Calculated properties

Os substituting for Ru in Ba2MgRuO6 in Fm-3m (1 in 4) was studied in r²SCAN+rVV10 (remark: not the ground state), where its DOS near E_F (about ±0.4 eV) equals 0.337 states/eV per atom, its spin polarisation of the electronic states near the Fermi level equals 70.08 %, its cell spin magnetic moment equals 7.998 Bohr magnetons and its maximum site-projected spin moment equals 1.447 Bohr magnetons. A neutral vacant Ni site (VNi) in Ce1 Ni1 Sb2 in P4/nmm (32 atoms/cell) was studied in AM05, where its DOS near E_F (about ±0.4 eV) equals 2.710 states/eV per atom. Within HSE06, Mg replacing Pt (Mg_Pt) in Cu3Au-type VPt3 (16.7% Mg-doped) is found to have a DOS near E_F (about ±0.4 eV) of 0.254 states/eV per atom, a spin polarisation of the electronic states near the Fermi level of 60.60 %, a cell spin magnetic moment of 4.244 Bohr magnetons and a maximum site-projected spin moment of 2.106 Bohr magnetons. Within HSEsol, Bi replacing Te (BiTe) in Mo1 Se3 Sn1 Te1 in P3m1 (1 out of 4) is found to have a DOS near E_F (about ±0.4 eV) of 0.180 states/eV per atom. Within PBEsol, Si replacing As (SiAs) (site 1 of 2) in Co2As (dicobalt arsenide) in P-62m (1 out of 9) is found to have a DOS near E_F (about ±0.4 eV) of 1.053 states/eV per atom, a spin polarisation of the electronic states near the Fermi level of -57.91 %, a cell spin magnetic moment of 10.83 Bohr magnetons and a maximum site-projected spin moment of 0.910 Bohr magnetons. Hf replacing Ta (HfTa) in Mo1 N5 Ta2 W2 in P-6m2 (1 out of 8) was studied in r2SCAN (remark: doubtful: the cells may differ in a second way, such as a distortion that only some of them made, so their differences needn't come from the stated change), where its DOS near E_F (about ±0.4 eV) equals 0.281 states/eV per atom. Within r2SCAN, a neutral Gd vacancy (20-fold site) in GdCo4B in P6/mmm (36-atom cell) is found to have a DOS near E_F (about ±0.4 eV) of 0.771 states/eV per atom, a spin polarisation of the electronic states near the Fermi level of -52.00 %, a cell spin magnetic moment of 64.04 Bohr magnetons and a maximum site-projected spin moment of 6.824 Bohr magnetons. Ag1 Ba2 Ge3 Zn4 in P-4m2 was studied in MS-PBEl, where its DOS near E_F (about ±0.4 eV) equals 0.346 states/eV per atom. Ge replacing Sb (GeSb) in Sb1 Te1 Y2 in P4/mmm (1 out of 8) was studied in r2SCAN, where its DOS near E_F (about ±0.4 eV) equals 0.334 states/eV per atom. Within r²SCAN+SOC, neutral antisite Al on the Hf sublattice (AlHf) in Al3 Hf1 Ir4 in P4/mmm (32 atoms/cell) is found to have a DOS near E_F (about ±0.4 eV) of 0.264 states/eV per atom. Bi5 Pt1 Sr8 in I-4 was studied in optB88-vdW, where its DOS near E_F (about ±0.4 eV) equals 0.569 states/eV per atom. Within r²SCAN+D3(BJ), As replacing Sn (AsSn) in Nb1 Sn1 Ti2 in Fm-3m (1 out of 8) is found to have a DOS near E_F (about ±0.4 eV) of 0.672 states/eV per atom. Hg1 Ir2 La2 Rh1 in C2/m was studied in optB88-vdW, where its DOS near E_F (about ±0.4 eV) equals 0.696 states/eV per atom. YZnGa2 in P4/mmm was studied in LDA (VWN), where its DOS near E_F (about ±0.4 eV) equals 0.366 states/eV per atom. Within HSE06, a neutral vacant Hf site (VHf) (10-fold site) in Hf3 P1 in Cmcm (24 atoms/cell) is found to have a DOS near E_F (about ±0.4 eV) of 0.506 states/eV per atom. Pt replacing Ni (PtNi) in Ni6 Sn1 Y12 in Im-3 (1 out of 12) was studied in r²SCAN+rVV10, where its DOS near E_F (about ±0.4 eV) equals 0.780 states/eV per atom. Within r2SCAN, CaMo6S8 in R-3 is found to have a DOS near E_F (about ±0.4 eV) of 0.518 states/eV per atom. Within HSE06, a neutral C interstitial defect (C_i) in Hf3 N7 Zr4 in C2/m (42 atoms/cell) is found to have a DOS near E_F (about ±0.4 eV) of 0.253 states/eV per atom. Within r2SCAN, Pd substituting for Pt (next to 10 Pt and 2 Sc) in ScPt7 in Fm-3m (1 in 28) is found to have a DOS near E_F (about ±0.4 eV) of 0.901 states/eV per atom. Within BEEF-vdW, a neutral Zr vacancy (site 2 of 3) in HfZr3Sb2As2 in P3m1 (32-atom cell) is found to have a DOS near E_F (about ±0.4 eV) of 0.466 states/eV per atom. Al4 Mo1 in Cm was studied in HISS, where its DOS near E_F (about ±0.4 eV) equals 0.249 states/eV per atom. W replacing Ta (WTa) (site 3 of 3) in C6 Nb5 Si2 Ta3 in P3m1 (11.1% W-doped) was studied in WC (remark: doubtful), where its DOS near E_F (about ±0.4 eV) equals 0.400 states/eV per atom. delta-Pd2Al3 was studied in PBEsol, where its DOS near E_F (about ±0.4 eV) equals 0.237 states/eV per atom. Bi replacing Ge (BiGe) in Ge1 La1 Zr1 in I4/mmm (1 out of 10) was studied in PBEsol, where its DOS near E_F (about ±0.4 eV) equals 1.187 states/eV per atom. Within rMS-RPBEl, neutral antisite La on the In sublattice (LaIn) in In1 La2 Si2 in P4/mbm (30 atoms/cell) is found to have a DOS near E_F (about ±0.4 eV) of 0.496 states/eV per atom. Neutral antisite Hf on the Nb sublattice (HfNb) in Hf1 Ir1 Nb2 O8 in Cmmm (24 atoms/cell) was studied in PBEsol, where its DOS near E_F (about ±0.4 eV) equals 0.123 states/eV per atom. Within PBEsol, Ni replacing Cu (NiCu) in Co5 Cu2 Ru1 in P-6m2 (25% Ni-doped) is found to have a DOS near E_F (about ±0.4 eV) of 1.045 states/eV per atom, a spin polarisation of the electronic states near the Fermi level of -33.36 %, a cell spin magnetic moment of 16.17 Bohr magnetons and a maximum site-projected spin moment of 1.680 Bohr magnetons. Within PBEsol, Cd replacing Pd (CdPd) (site 4 of 4) in Cu1 Pd9 Pt2 in P4/mmm (11.1% Cd-doped) is found to have a DOS near E_F (about ±0.4 eV) of 1.244 states/eV per atom. Within r²SCAN+D3(BJ)-ATM, neutral antisite Zr on the Ti sublattice (ZrTi) (site 1 of 2) in C5 Ti4 Zr2 in R-3m (33 atoms/cell) is found to have a DOS near E_F (about ±0.4 eV) of 0.452 states/eV per atom. Zn replacing Pb (ZnPb) in Pb1 Pd2 Sc2 in P4/mbm (1 out of 6) was studied in r2SCAN, where its DOS near E_F (about ±0.4 eV) equals 0.539 states/eV per atom. Within r2SCAN, Au15 Pt1 in P-6m2 is found to have a DOS near E_F (about ±0.4 eV) of 0.306 states/eV per atom. Bi1 Pt1 Se1 in P213 was studied in MS-PBEl, where its DOS near E_F (about ±0.4 eV) equals 0.427 states/eV per atom.